r2SCAN predicts that monoclinic Sr3Zn2Ge4 (No. 12) has an electrical resistivity at 300 K of 95.0 μΩ cm.

HSE06 + spin-orbit coupling gives Ca4SbPO (I4mm) an intrinsic Seebeck coefficient along the a axis at 900 K of -252 uV/K and an intrinsic Seebeck coefficient along the c axis at 900 K of -389 uV/K.